Calculated properties

According to r2SCAN+rVV10, a 5-atom Rh cluster on the hydroxylated m-HfO2 (-111) surface, with terminal and bridging OH coverages of 2.3 and 2.3 nm⁻² (lowest form found, unreacted with the surface) (remark: this method missed its lab check; may include a change of the surface itself; rests on an intact structure that is metastable against reacting with the surface) has a detachment energy of one atom to an isolated adatom of 1.22 eV.
At the r2SCAN+rVV10 level, Co_5 cluster on β-Si3N4(10-10) with 4.5 NH2 and 4.5 NH groups per nm² (lowest form found, unreacted with the surface) (remark: this method missed its lab check; may include a change of the surface itself; an atom lies within the surface; rests on an intact structure that is metastable against reacting with the surface; the program warned about an electronic state) shows a detachment energy of one atom to an isolated adatom of 2.11 eV.